First-principles data

crystal & space group & functional & result \\
\hline
In2GaN3 & P63mc & DFT-PBEsol & a 3.417 Å; lattice parameter c 16.74 Å \\
Mg2Cd4SSe5 & P3m1 & DFT-PBE & average electron effective mass 0.12 m_0 \\